{"compound": "the reaction IrO2* → IrO* + O* on Ir(100)", "method": "harmonic transition-state theory on RPBE//rev-vdW-DF2", "log10 kf(200 °C) in s⁻¹": 9.8, "log10 kf(300 °C) in s⁻¹": 10.4, "log10 kf(400 °C) in s⁻¹": 10.8, "log10(k_rev/s⁻¹) at 300 °C, per site at unit coverages": 2.3}
{"compound": "the reaction AlH(acac)* → Al(acac)* + H* on Al-terminated Ni2Al3(10-11)", "system": "acac: acetylacetonate", "method": "harmonic transition-state theory on rev-vdW-DF2", "remark": "this method missed its lab check on barriers; an earlier saddle may be higher", "log10 kf(200 °C) in s⁻¹": 7.6, "log10 kf(300 °C) in s⁻¹": 8.6, "log10 kf(400 °C) in s⁻¹": 9.4, "log10(k_rev/s⁻¹) at 300 °C, per site at unit coverages": 10.4}
{"compound": "reaction Al(CH3CH(CH2)CH3)3* → Al(CH3CH(CH2)CH3)2* + CH3CH(CH2)CH3* on Al-terminated RuAl(100) precovered with 1.2 chd per nm²", "system": "1.61 nm² cell, chd: 1,3-cyclohexadiene", "method": "harmonic transition-state theory on r2SCAN+rVV10//rev-vdW-DF2", "remark": "the same calculation in rev-vdW-DF2 missed its lab check on clean surfaces' barriers; the path may rise further; only an estimate, as no saddle converged; may be too fast, as any rise to the separated fragments isn't counted", "log10 kf(200 °C) in s⁻¹": 10.5, "log10 kf(300 °C) in s⁻¹": 10.8, "log10 kf(400 °C) in s⁻¹": 11.0}
{"compound": "transformation of surface-bound Hf(NH₃)I into surface-bound Hf(NH₂)(HI) on the hafnium/nitrogen-terminated (100) face of HfN", "method": "harmonic transition-state theory on r2SCAN+rVV10//rev-vdW-DF2", "remark": "the same calculation in rev-vdW-DF2 missed its lab check on barriers; probably too high; only an estimate, as no saddle converged; a reactant or product has no intact minimum", "log10 kf(200 °C) in s⁻¹": 4.0, "log10 kf(300 °C) in s⁻¹": 5.5, "log10 kf(400 °C) in s⁻¹": 6.6}